We ran binary-encounter-Bethe (BEB) theory on Hartree-Fock orbitals with an ωB97M-V threshold on gaseous Al2Cl6 (name: aluminium trichloride dimer) (remark: this method missed its lab check) and found that its maximum total electron ionization cross section σ_max is 21.5 Å².
When gaseous SiMe3(acac) (name: (acetylacetonato)trimethylsilane) is calculated with binary-encounter-Bethe (BEB) theory on G0W0 levels//ωB97X-D3(BJ) (remark: this method missed its lab check), the maximum total electron ionization cross section σ_max is 28.2 Å².
When gaseous W(C6H6)(CO)3 (name: (benzene)tricarbonyltungsten) is calculated with binary-encounter-Bethe (BEB) theory on G0W0 levels//ωB97X-D3(BJ) (remark: not checked against measurements), the maximum total electron ionization cross section σ_max is 30.0 Å² and the electron energy at the ionization cross section maximum is 76 eV.
We ran binary-encounter-Bethe (BEB) theory on G0W0 levels//ωB97X-D3(BJ) on gaseous AlMe2(OtBu) (name: (tert-butoxo)dimethylaluminium) (remark: this method missed its lab check) and found that its maximum total electron ionization cross section σ_max is 23.0 Å².
When gaseous BH2(NCO) (name: (isocyanato)borane) is calculated with binary-encounter-Bethe (BEB) theory on Hartree-Fock orbitals with an ωB97M-V threshold (remark: this method missed its lab check), the maximum total electron ionization cross section σ_max is 6.42 Å².
We ran binary-encounter-Bethe (BEB) theory on G0W0 levels//ωB97X-D3(BJ) on gaseous BiOCl (name: chlorooxobismuth) (remark: this method missed its lab check) and found that its maximum total electron ionization cross section σ_max is 9.87 Å².
When gaseous Ca(OH) (name: hydroxocalcium) is calculated with binary-encounter-Bethe (BEB) theory on G0W0 levels//ωB97X-D3(BJ) (remark: this method missed its lab check), the maximum total electron ionization cross section σ_max is 6.97 Å².
We ran binary-encounter-Bethe (BEB) theory on Hartree-Fock orbitals with an ωB97M-V threshold on gaseous Ge(dmamp)2 (name: bis(1-dimethylamino-2-methyl-2-propoxo)germanium) (remark: this method missed its lab check) and found that its maximum total electron ionization cross section σ_max is 41.6 Å².
When gaseous SiHF3 (name: trifluorosilane) is calculated with binary-encounter-Bethe (BEB) theory on G0W0 levels//ωB97X-D3(BJ) (remark: this method missed its lab check), the maximum total electron ionization cross section σ_max is 5.96 Å².
We ran binary-encounter-Bethe (BEB) theory on G0W0 levels//ωB97X-D3(BJ) on gaseous Nb(NtBu)Br (name: bromo(tert-butylimido)niobium) (remark: not checked against measurements) and found that its maximum total electron ionization cross section σ_max is 24.7 Å² and its electron energy at the ionization cross section maximum is 67 eV.
When gaseous MoI3 (name: molybdenum triiodide) is calculated with binary-encounter-Bethe (BEB) theory on G0W0 levels//ωB97X-D3(BJ) (remark: not checked against measurements), the maximum total electron ionization cross section σ_max is 22.1 Å² and the electron energy at the ionization cross section maximum is 55 eV.
When gaseous Ru(EtCp)Et(CO)2 (name: dicarbonyl(ethyl)(ethylcyclopentadienyl)ruthenium) is calculated with binary-encounter-Bethe (BEB) theory on G0W0 levels//ωB97X-D3(BJ) (remark: not checked against measurements), the maximum total electron ionization cross section σ_max is 36.3 Å² and the electron energy at the ionization cross section maximum is 76 eV.
We ran binary-encounter-Bethe (BEB) theory on G0W0 levels//ωB97X-D3(BJ) on gaseous Mo(CF3)F5 (name: pentafluoro(trifluoromethyl)molybdenum) (remark: not checked against measurements) and found that its maximum total electron ionization cross section σ_max is 14.7 Å² and its electron energy at the ionization cross section maximum is 118 eV.
When gaseous TiClBr2 (name: dibromochlorotitanium) is calculated with binary-encounter-Bethe (BEB) theory on G0W0 levels//ωB97X-D3(BJ) (remark: not checked against measurements), the maximum total electron ionization cross section σ_max is 15.2 Å² and the electron energy at the ionization cross section maximum is 66 eV.
When gaseous C2H5I (name: iodoethane) is calculated with binary-encounter-Bethe (BEB) theory on Hartree-Fock orbitals with an ωB97M-V threshold (remark: this method missed its lab check), the maximum total electron ionization cross section σ_max is 11.1 Å².
When gaseous OsOCl4 (name: tetrachlorooxoosmium) is calculated with binary-encounter-Bethe (BEB) theory on G0W0 levels//ωB97X-D3(BJ) (remark: not checked against measurements), the maximum total electron ionization cross section σ_max is 19.9 Å² and the electron energy at the ionization cross section maximum is 73 eV.
When gaseous AlMe2(CH2Ph) (name: (benzyl)dimethylaluminium) is calculated with binary-encounter-Bethe (BEB) theory on Hartree-Fock orbitals with an ωB97M-V threshold (remark: this method missed its lab check), the maximum total electron ionization cross section σ_max is 24.1 Å².
When gaseous SeO2Br2 (name: dibromodioxoselenium) is calculated with binary-encounter-Bethe (BEB) theory on Hartree-Fock orbitals with an ωB97M-V threshold (remark: this method missed its lab check), the maximum total electron ionization cross section σ_max is 12.1 Å².
When gaseous Nb(vinyl)Cl4 (name: tetrachloro(vinyl)niobium) is calculated with binary-encounter-Bethe (BEB) theory on G0W0 levels//ωB97X-D3(BJ) (remark: not checked against measurements), the maximum total electron ionization cross section σ_max is 23.5 Å² and the electron energy at the ionization cross section maximum is 69 eV.
When gaseous InH3(NMe3) (name: trihydrido(trimethylamine)indium) is calculated with binary-encounter-Bethe (BEB) theory on Hartree-Fock orbitals with an ωB97M-V threshold (remark: this method missed its lab check), the maximum total electron ionization cross section σ_max is 15.5 Å².
When gaseous SF6 (name: sulfur hexafluoride) is calculated with binary-encounter-Bethe (BEB) theory on G0W0 levels//ωB97X-D3(BJ) (remark: this method missed its lab check), the maximum total electron ionization cross section σ_max is 9.15 Å².
When gaseous InClI2 (name: chlorodiiodoindium) is calculated with binary-encounter-Bethe (BEB) theory on G0W0 levels//ωB97X-D3(BJ) (remark: this method missed its lab check), the maximum total electron ionization cross section σ_max is 17.9 Å².
We ran binary-encounter-Bethe (BEB) theory on G0W0 levels//ωB97X-D3(BJ) on gaseous SiF4(PMe3) (name: tetrafluoro(trimethylphosphine)silicon) (remark: this method missed its lab check) and found that its maximum total electron ionization cross section σ_max is 18.8 Å².
When gaseous Hf(NH2)3 (name: triamidohafnium) is calculated with binary-encounter-Bethe (BEB) theory on G0W0 levels//ωB97X-D3(BJ) (remark: not checked against measurements), the maximum total electron ionization cross section σ_max is 14.7 Å² and the electron energy at the ionization cross section maximum is 68 eV.
When gaseous TaCl5(CO) (name: carbonylpentachlorotantalum) is calculated with binary-encounter-Bethe (BEB) theory on G0W0 levels//ωB97X-D3(BJ) (remark: not checked against measurements), the maximum total electron ionization cross section σ_max is 24.0 Å² and the electron energy at the ionization cross section maximum is 71 eV.
We ran binary-encounter-Bethe (BEB) theory on G0W0 levels//ωB97X-D3(BJ) on gaseous CH (name: methylidyne) (remark: this method missed its lab check) and found that its maximum total electron ionization cross section σ_max is 2.56 Å².
When gaseous SiMe2(OSiMe3) (name: dimethyl(trimethylsiloxo)silicon) is calculated with binary-encounter-Bethe (BEB) theory on Hartree-Fock orbitals with an ωB97M-V threshold (remark: this method missed its lab check), the maximum total electron ionization cross section σ_max is 21.8 Å².
We ran binary-encounter-Bethe (BEB) theory on Hartree-Fock orbitals with an ωB97M-V threshold on gaseous Zn(CH2Ph)Cl (name: (benzyl)chlorozinc) (remark: this method missed its lab check) and found that its maximum total electron ionization cross section σ_max is 20.4 Å².
When gaseous Mo(PMe3)2 (name: bis(trimethylphosphine)molybdenum) is calculated with binary-encounter-Bethe (BEB) theory on G0W0 levels//ωB97X-D3(BJ) (remark: not checked against measurements), the maximum total electron ionization cross section σ_max is 40.7 Å² and the electron energy at the ionization cross section maximum is 59 eV.
We ran binary-encounter-Bethe (BEB) theory on Hartree-Fock orbitals with an ωB97M-V threshold on gaseous GaH3(OH2) (name: aquatrihydridogallium) (remark: this method missed its lab check) and found that its maximum total electron ionization cross section σ_max is 6.75 Å².
We ran binary-encounter-Bethe (BEB) theory on G0W0 levels//ωB97X-D3(BJ) on gaseous AlBr (name: aluminium monobromide) (remark: this method missed its lab check) and found that its maximum total electron ionization cross section σ_max is 8.30 Å².
We ran binary-encounter-Bethe (BEB) theory on Hartree-Fock orbitals with an ωB97M-V threshold on gaseous GaH(OtBu) (name: (tert-butoxo)hydridogallium) (remark: this method missed its lab check) and found that its maximum total electron ionization cross section σ_max is 15.2 Å².